Computed values

According to HSE06 on r2SCAN geometries, the monoclinic β polymorph of Ga₂O₃ (C2/m) with O-site S doping (site fraction 5.56%, dopant density 3.2×10²¹/cm³) (periodic array of neutral dopants, site beside 3 Ga (1 of them tetrahedral), at the undoped r2SCAN lattice, no spin-orbit coupling) (remark: not checked against measurements; the valence band edge is ill-defined) has a calculated mean energy of the S p level in the gap (above the valence band edge) of 0.60 eV, a calculated bottom of the S p level in the gap (above the valence band edge) of 0.02 eV, a calculated top of the S p level in the gap (above the valence band edge) of 0.99 eV, an electron filling of the sulfur p level in the bandgap of 100 % and a share on S of the S p level in the gap of 37 %.